Simulation summary

α-cristobalite SiO2(101) with 4.9 single silanols per nm², one impact of a neutral 25 eV Ar atom, incident along the normal, aimed at a point 0.1 Å from the highest Si atom, on a line that passes 0.87 Å from O at the top and 1.68 Å from H 0.1 Å above the top, slab at 0 K, depths below the host's highest atom, negative above it by r2SCAN molecular dynamics (remark: one trajectory, not a mean) → distance from the projectile to its nearest atom (at 1.2 fs) 3.31 Å, distance from the projectile to its nearest atom (at 7.1 fs) 2.69 Å, distance from the projectile to its nearest atom (at 13 fs) 2.11 Å, distance from the projectile to its nearest atom (at 20.4 fs) 1.72 Å, distance from the projectile to its nearest atom (at 28.4 fs) 2.16 Å, distance from the projectile to its nearest atom (at 39.4 fs) 1.90 Å
hydroxylated monoclinic HfO2(-111), with 2.3 terminal OH and 2.3 bridging OH per nm², band of the skeletal bend at Mo bonded to five F and two O (mixed with the skeletal bend at Hf bonded to F and six O; the higher in wavenumber of 2 such; one mode per cell) at the reacting site after the step O-H* + MoF6 → O-MoF5* + HF, 1.3 nm² cell by r2SCAN+rVV10 (remark: not checked against measurements; other bonds also changed, which the equation doesn't show; the product may have lower forms; less sure, as it couples to atoms that were held) → infrared intensity (per cell, field normal to the surface) 16 km/mol
trisilylamine (TSA) on the bare palladium (111) surface, coverage 0.95 per nm², reacted: split into Si3NH6 (on Pd) and 3 × H (on Pd), 3 Si-H bonds opened by vdW-DF2 → shortest bond from adsorbate Si to surface Pd 2.35 Å
unsupported 6-cation-layer HfO2 (001) slab cleaved from the monoclinic P21/c phase, 2×1 cell, bare, 1 Zr_Hf per 53 Å² cell, dopants in the outermost cation layer by r2SCAN+rVV10 (remark: this method missed its lab check) → segregation energy from the film's middle (negative if favorable) -0.195 eV per Zr
thermal ALD of CuAl2 on Al/Cu-terminated θ-CuAl2(101) from Cu(P(CH3)3)(acac), then Al(C2H5)3, doses: 10 Pa for 2 s then 100 Pa for 10 s, with 5 s purges, acac: acetylacetonate by a mean-field microkinetic model on RPBE//rev-vdW-DF2 (worse than guessing on published processes) (remark: this model missed its lab check; growth from the precursor alone may be false; the precursor already loosens a ligand as it lands; the model has no sink for the precursor's carbon, so any that stays limits growth; saturation is unsure, as dense layers rebuild the surface; no growth of CuAl2, with solid Al2O3 favoured; that may be false, as this functional puts deposition too far uphill; the co-reactant alone keeps depositing its own metal; not yet steady) → net Al growth per cycle (400 °C) 0.16 atoms/nm², net Cu growth per cycle (400 °C) 0.00 atoms/nm²
cubic AlSb, carbon-for-aluminum substitution (C_{Al}), q = +1 by PBEsol (partly with r2SCAN force constants) + T-matrix (remark: not checked against measurements; the defect's scattering is probably a little low; a charged defect's resonance can depend on the cell's size) → lowest resonant phonon-scattering frequency (sharp or broad, from the scattering phase shifts) 2.9 THz
SnS2-supported HfSSe layer (Se-Hf-S upward) in AbC BaC registry, stacking listed bottom to top, anions in uppercase, layers strained to a common in-plane lattice constant by LDA (remark: not checked against measurements) → energy relative to AbC AcB stacking -13.64 meV per unit cell, interlayer spacing between the facing atomic planes 2.841 Å, electrostatic potential step (vacuum above minus below) -2.9 mV, interlayer shear mode of rigid layers 19.2 cm-1, interlayer breathing mode of rigid layers 34.4 cm-1
gaseous Cu(acac)(NMe3)⁺, doublet, cation of: (acetylacetonato)(trimethylamine)copper by ωB97X-D3(BJ) → shortest Cu-O distance (center to ligand) 1.812 Å, longest Cu-O distance (center to ligand) 1.877 Å, Cu-N distance 1.954 Å, smallest N-Cu-O angle 99 degrees, largest N-Cu-O angle 162 degrees, O-Cu-O angle 99 degrees
AlI adsorbed on Al-terminated D023-ZrAl3(110) by rev-vdW-DF2 → shortest bond from adsorbate Al to surface Al 2.54 Å, Al-I bond length within the adsorbate 2.55 Å
a Si dangling bond (backed by three Si) near the interface of HfO2 on Si(001), 0.7 Å into the Si from interface 2, the lower (001) face of Si against HfO2, total charge 0, reaction: Si-F + H2O → Si-OH + HF by HSE06 (remark: one path at one site in one model; an end point may not be fully relaxed; more than one step, with one saddle converged; the path dips below its end; not checked against measurements) → reverse barrier 0.47 eV
initially bare Al(111), then modified (added Cl: 4.8 per nm²), recoil ejection of AlCl from the surface, kick along the outward normal to the group fragment of 1 Al and 1 Cl as a whole with ligands that it shared with its neighbours, which has 9 Al-Al and 1 Cl-Al bonds to the surface and whose Al lies 5.60 Å below the highest atom, 0.83 nm² cell at 0 K by r2SCAN+rVV10 on r2SCAN geometries (remark: the same calculation in r2SCAN missed its lab check on differences between elements' cohesive energies) → frozen-atom removal energy (to take neutral fragment of 1 Al and 1 Cl far away with every atom frozen) 5.35 eV
amorphous indium gallium zinc oxide with an atomic ratio of In:Ga:Zn = 1:2:1, O atom (bonded to 1 In and 2 Ga; 2.70 Å from the defect) at an O vacancy holding two H (charge 0; as two H on metals; the missing O was bonded to 2 Ga and 1 Zn; nearest metals Zn at 1.7 Å, Ga at 1.9 Å, Ga at 2.1 Å, Ga at 3.1 Å and Zn at 3.3 Å) by HSE06 on r2SCAN geometries (remark: such values missed their lab check; a learned potential made the glass) → quadrupole coupling C_Q of ¹⁷O 5.81 MHz
2-atom palladium cluster supported on monolayer SnS2 in the 1T phase, lowest-energy flat-lying configuration by r2SCAN+rVV10 (remark: the flat form isn't level) → shortest Pd-Pd distance within the cluster 2.64 Å, shortest distance to a surface S atom 2.27 Å, net Bader charge on the cluster 0.27 e, net Hirshfeld spin moment on the cluster 0.0 μB, adhesion energy against the free cluster frozen in this shape (positive if bound) 5.12 eV
AbC AbC-stacked ZrSSe/SnSe2 heterobilayer with ZrSSe on top, ordered S-Zr-Se from the bottom, stacking listed bottom to top, anions in uppercase, layers strained to a common in-plane lattice constant by optB86b-vdW (remark: not checked against measurements; sensitive to the choice of valence shells) → interlayer spacing between the facing atomic planes 3.001 Å
H-terminated Si(110) (apart from the reaction site), those unreacted Si-H bonds that were held in place (9 per cell) around the step H2O(g) → OH* + H* (at two bonded surface atoms (bare Si and bare Si)), in-plane cell area of 1.3 nm² by finite-field PBEsol (remark: not checked against measurements; each bond is taken as a local mode) → summed infrared intensity of their stretches (before the step, field normal to the surface) 65 km/mol
orthorhombic Nb5B6 (Cmmm, no. 65), upper face (101), I along [10-1], single grain, diffuse surfaces (p = 0), lattice parameters with a less than b by r2SCAN + a Boltzmann size-effect model (remark: not checked against measurements; its bulk resistivity comes from a calculation that missed its lab check) → square-wire resistivity at 295 K (5 nm wide) 33.9 μΩ cm, square-wire resistivity at 295 K (10 nm wide) 23.1 μΩ cm, square-wire resistivity at 295 K (20 nm wide) 17.5 μΩ cm